Calculated properties

formula	symmetry	case	method	remark	result
Ba₂Rh	No. 136	neutral oxygen at an interstitial site, supercell size: 24 atoms	vdW-DF2	-	density of states within about 0.4 eV of the Fermi level 0.683 states/eV per atom
RuCoCuAl	No. 216	-	PBEsol	-	net moment 0.37 μB per atom
rocksalt strontium monoxide	No. 225	arsenic-on-oxygen substitution, 1 of 16 replaced	PBEsol	doubtful	net spin moment of the cell 0.998 μB
yttrium indate	No. 185	barium-on-yttrium substitution (site 2 of 2), 1 of 6 replaced	r²SCAN	-	net spin moment of the cell 1.001 μB; largest spin moment on one atom 0.091 μB
EuRu₂As₂	No. 139	-	PBEsol	-	density of states within about 0.2 eV of the Fermi level 0.809 states/eV per atom; spin polarisation near the Fermi level 57.19 %; largest spin moment on one atom 6.760 μB
La2Zn5Sn	P21/m	neutral Zn-on-Sn antisite, 32-atom cell	vdW-DF2	-	density of states within about 0.4 eV of the Fermi level 0.571 states/eV per atom
NbTi2Sn2S10	C2/m	sheet, 1 layer	rVV10	-	energy of formation -0.87 eV per atom
SnGe₃	No. 166	neutral tin antisite on the germanium site (site 3 of 3), 32-atom cell, Ge-rich growth conditions	AM05	doubtful: it includes the strain energy of another functional's geometry	defect formation energy 0.29 eV
ZrTiI₄	No. 8	two-dimensional crystal, 2L	LDA	doubtful: the gap is so narrow that the bands may be crossed or inverted	theoretical smallest direct gap 0.301 eV
YScAsTe	Cm	-	r²SCAN	-	mean distance from Sc to its 6 nearest neighbours 2.898 Å; mean distance from Y to its 6 nearest neighbours 2.969 Å
Sc₈Ge₃BiTe₄	No. 166	neutral germanium antisite on the tellurium site (site 2 of 2), supercell size: 32 atoms	HSE06	-	density of states within about 0.4 eV of the Fermi level 0.140 states/eV per atom
SrY₄In₅	No. 123	(110) slab, t_film = 10.6 Å	WC	doubtful: it includes the strain energy of another functional's geometry	surface energy 0.95 J/m²
La₂Ir₃PdAl₄	No. 115	cadmium-on-palladium substitution, 1 of 4 replaced	SevenNet-l3i5 (machine-learned potential)	-	substitution energy 1.84 eV
BaSr₂Ag₆	No. 191	neutral barium antisite on the strontium site, supercell size: 27 atoms	r²SCAN	-	density of states within about 0.4 eV of the Fermi level 0.384 states/eV per atom
NaBa3SbO6	R-3c	neutral O vacancy, 44-atom cell	r²SCAN	-	largest shift of a host atom 0.168 Å
ZrWMoN₂	No. 9	(010) slab, t_film = 5.2 Å	r²SCAN	-	mean distance to the nearest neighbour 2.037 Å; distance between the film's outermost nuclei 4.273 Å; shortest distance between two atoms 1.918 Å
Cs₂AuMnBr₆	No. 139	(100) slab, t_film = 15.4 Å	HISS	-	ionization potential 7.27 eV
Co₂AlSi₂	No. 164	iron-on-cobalt substitution, 1 of 18 replaced	PET-OMat-S (machine-learned potential)	-	substitution energy 0.43 eV
KO₃Br	No. 160	(112̄0) slab, t_film = 5.9 Å	HSE06@PBE	-	theoretical smallest direct gap 6.085 eV
MnIrCoGe	No. 216	-	PET-OMat-S (machine-learned potential)	-	shear modulus (Hill average) 68.11 GPa; Young's modulus (Hill average) 182.2 GPa; elastic constant C11 243.2 GPa; elastic constant C12 158.1 GPa; elastic constant C44 93.39 GPa; Poisson's ratio (Hill average) 0.337
Sc₅ZrRh₄	No. 123	(110) slab, t_film = 4.5 Å	r²SCAN	-	work function 3.65 eV
Cs₂CdPb	No. 63	-	PBEsol	-	theoretical widest gap near the Fermi level 0.220 eV; theoretical gap between filled and empty levels 0.220 eV
Lu₂Au₂Sn	No. 136	-	SevenNet-0 (machine-learned potential)	-	volume 22.7 Å³ per atom
Fe2CoPd9	P4/mmm	Ni substituting for Co, 1 in 4	vdW-DF2	doubtful: it includes the strain energy of another functional's geometry	substitution energy -0.06 eV
La₄Y₄Sc	No. 139	(101) slab, t_film = 9.1 Å	PBEsol	-	mean distance to the nearest neighbour 3.361 Å; distance between the film's outermost nuclei 7.494 Å; shortest distance between two atoms 3.327 Å
Ba₃SrNb₂O₉	No. 164	sodium-on-barium substitution (12-fold site), 1 of 9 replaced	r²SCAN	-	net spin moment of the cell 1 μB; largest spin moment on one atom 0.146 μB
Ti5Ru4Al	P4/mmm	neutral Al vacancy, 40-atom cell, from the pure elements	SevenNet-l3i5 (machine-learned potential)	-	defect formation energy 1.84 eV
Ba₃MnSn₂O₉	No. 164	lead-on-tin substitution, 1 of 4 replaced	DD-r²SCANH	-	theoretical widest gap near the Fermi level 2.097 eV; theoretical gap between filled and empty levels 2.097 eV; net spin moment of the cell 6 μB; largest spin moment on one atom 2.774 μB
Ga₂B₄As₃Sb₃	No. 156	neutral arsenic antisite on the boron site (site 2 of 4), supercell size: 36 atoms	r²SCAN	-	mean outward shift of the defect site's first shell of neighbours 0.340 Å; largest shift of a host atom 0.353 Å
HfMo₃Se₂Te₆	No. 156	bromine-on-tellurium substitution (site 6 of 6), 1 of 24 replaced	PET-OMat-S (machine-learned potential)	doubtful: it includes the strain energy of another functional's geometry	substitution energy -1.25 eV
IrCu₃	No. 129	-	PBEsol	-	energy of formation 0.04 eV per atom
PtSbSe	No. 198	(001) slab, t_film = 12.7 Å	PBEsol	-	work function 4.74 eV